Computed values

Calculations on Ti3NbCo12 (Cmmm) (at 10 GPa) with LAK yield a density of states N(E) averaged over approximately EF ± 0.4 eV of 0.827 states/eV per atom.
Calculations on ReAl₆ (No. 63) (ε_[100] = +1.6%, uniaxial) with TPSS yield a density of states N(E) averaged over approximately EF ± 0.4 eV of 0.243 states/eV per atom.
With DFT-PBE, we obtain for Li7Pb2 (Cmmm) a density of states N(E) averaged over approximately EF ± 0.4 eV of 0.204 states/eV per atom.
Calculations on MnVNP (Cc) (+0.8% biaxial strain in the (001) plane) with DFT-r2SCAN (remark: doubtful: the average over energy may be far from the value at the Fermi level itself, and can even change the other way) yield a density of states N(E) averaged over approximately EF ± 0.4 eV of 0.729 states/eV per atom.
Calculations on Nb₂TiMoO₈ (No. 8) with DFT-PBEsol (remark: not the ground state) yield a density of states N(E) averaged over approximately EF ± 0.4 eV of 0.392 states/eV per atom, a spin polarization ratio near the Fermi energy of 5.10 % and a maximum spin magnetic moment on a single atom of 0.462 Bohr magnetons.
Calculations on ordered Ta₀.₇₅Nb₀.₂₅Co₂ (No. 160) with r2SCAN+rVV10 yield a density of states N(E) averaged over approximately EF ± 0.4 eV of 0.993 states/eV per atom, a spin polarization ratio near the Fermi energy of 1.45 % and a maximum spin magnetic moment on a single atom of 1.478 Bohr magnetons.
Calculations on Fe₃Co₂Ni (No. 10) with DFT-PBE yield a density of states N(E) averaged over approximately EF ± 0.4 eV of 0.886 states/eV per atom, a spin polarization ratio near the Fermi energy of -64.95 % and a maximum spin magnetic moment on a single atom of 2.761 Bohr magnetons.
With LAK, we obtain for AlB₆N₄Sb₃ (No. 8) a density of states N(E) averaged over approximately EF ± 0.4 eV of 0.146 states/eV per atom.
Calculations on CuZn₂O₃ (No. 8) with RPBE (remark: doubtful) yield a density of states N(E) averaged over approximately EF ± 0.4 eV of 0.537 states/eV per atom.
Calculations on TiNb₅N₆ (No. 65) with SCAN yield a density of states N(E) averaged over approximately EF ± 0.4 eV of 0.467 states/eV per atom.
With DFT-PBEsol, we obtain for CuIn2Al3O8 (Cm) (remark: doubtful) a density of states N(E) averaged over approximately EF ± 0.4 eV of 0.110 states/eV per atom.
With DFT-r2SCAN, we obtain for Pt₂MnSe₃ (No. 164) (same cell size and shape as Pt₂HgSe₃) a density of states N(E) averaged over approximately EF ± 0.4 eV of 0.247 states/eV per atom, a spin polarization ratio near the Fermi energy of -35.86 % and a maximum spin magnetic moment on a single atom of 4.521 Bohr magnetons.
With DFT (LDA), we obtain for Ti2NbW3Al10 (P4mm) (-1.5% biaxial strain in the (110) plane) a density of states N(E) averaged over approximately EF ± 0.4 eV of 0.494 states/eV per atom, an elastic strain energy of 8.036 meV/atom and an average of the two in-plane principal stresses (tension taken as positive) of -5.752 GPa.
With DFT-PBE, we obtain for Co3NiSi8 (I4/mmm) (+0.75% uniaxial strain along [110]) a density of states N(E) averaged over approximately EF ± 0.4 eV of 0.279 states/eV per atom, an elastic strain energy of 0.481 meV/atom and a σ (uniaxial, tension positive) of 1.435 GPa.
Calculations on AgIn (No. 10) with DFT-PBE yield a density of states N(E) averaged over approximately EF ± 0.4 eV of 0.324 states/eV per atom.
With vdW-DF-cx, we obtain for TaW₂SnSe₃S₅ (No. 156) (under biaxial strain of +0.8% in the (0001) plane) (remark: doubtful: the result may owe much to the strain of another method's geometry) a density of states N(E) averaged over approximately EF ± 0.4 eV of 0.323 states/eV per atom.
Calculations on Cd₃Ag₂Cu₇ (No. 115) with WC (remark: doubtful) yield a density of states N(E) averaged over approximately EF ± 0.4 eV of 0.308 states/eV per atom.
Calculations on ordered PbMnP₀.₂₅As₀.₇₅ (No. 25) (same cell size and shape as Na₄Mn₄PAs₃) with DFT-PBEsol yield a density of states N(E) averaged over approximately EF ± 0.4 eV of 0.833 states/eV per atom, a spin polarization ratio near the Fermi energy of -3.79 % and a maximum spin magnetic moment on a single atom of 2.512 Bohr magnetons.
With DFT (LDA), we obtain for MoCrBi₄ (No. 5) (ε_[001] = +3%, uniaxial) (remark: doubtful: the run may have ended in a false, metastable or unconverged electronic or spin state) a density of states N(E) averaged over approximately EF ± 0.4 eV of 1.359 states/eV per atom and a maximum spin magnetic moment on a single atom of 0.000 Bohr magnetons.
With DFT-r2SCAN, we obtain for HfCrN₂ (No. 174) (same cell size and shape as HfMoN₂) a density of states N(E) averaged over approximately EF ± 0.4 eV of 0.491 states/eV per atom.
With optB88-vdW, we obtain for TiMo₂NbO₈ (No. 71) (same cell size and shape as TiV₂NbO₈) a density of states N(E) averaged over approximately EF ± 0.4 eV of 0.463 states/eV per atom.
Calculations on Sn₅Ge₇ (No. 143) with DFT-PBEsol yield a density of states N(E) averaged over approximately EF ± 0.4 eV of 0.133 states/eV per atom.
With DFT-PBE, we obtain for CSi₁₁ (No. 8) a density of states N(E) averaged over approximately EF ± 0.4 eV of 0.059 states/eV per atom.
Calculations on Co₃Ni₅B₄ (No. 38) (-3% (001) biaxial strain, out-of-plane dimension fixed) with DFT-PBEsol yield a density of states N(E) averaged over approximately EF ± 0.4 eV of 0.867 states/eV per atom, a spin polarization ratio near the Fermi energy of -14.65 % and a maximum spin magnetic moment on a single atom of 0.556 Bohr magnetons.
With DFT-PBEsol, we obtain for Ta4Se7S (Cm) a density of states N(E) averaged over approximately EF ± 0.4 eV of 0.625 states/eV per atom.
With DFT (LDA), we obtain for Sn₂Si₄C₅Ge (No. 6) (ε_[100] = -1%, uniaxial) a density of states N(E) averaged over approximately EF ± 0.4 eV of 0.081 states/eV per atom.
With DFT-PBEsol, we obtain for NbZrSn2O8 (P-4m2) (on the lattice of NbZrTi2O8) (remark: doubtful) a density of states N(E) averaged over approximately EF ± 0.4 eV of 0.239 states/eV per atom.
With rSCAN, we obtain for HfTi₃AlN₃ (No. 187) a density of states N(E) averaged over approximately EF ± 0.4 eV of 0.273 states/eV per atom.
With DFT-PBEsol, we obtain for Si₂CGe (No. 156) (under biaxial strain of -1% in the (0001) plane) a density of states N(E) averaged over approximately EF ± 0.4 eV of 0.228 states/eV per atom, an elastic strain energy of 2.029 meV/atom and an average of the two in-plane principal stresses (tension taken as positive) of -1.094 GPa.
With DFT-PBEsol, we obtain for Pt₆STe₅ (No. 8) (under +3.6% shear between [100] and [010]) a density of states N(E) averaged over approximately EF ± 0.4 eV of 0.465 states/eV per atom, an elastic strain energy of 2.792 meV/atom and a shearing stress (τ) of 1.163 GPa.
With DFT (LDA), we obtain for Sc4Se3Te3 (Pm) a density of states N(E) averaged over approximately EF ± 0.4 eV of 0.126 states/eV per atom.
With DFT-PBEsol, we obtain for Ba₄Co₂P₃Cl₃ (No. 12) a density of states N(E) averaged over approximately EF ± 0.4 eV of 0.569 states/eV per atom, a spin polarization ratio near the Fermi energy of -53.77 % and a maximum spin magnetic moment on a single atom of 1.287 Bohr magnetons.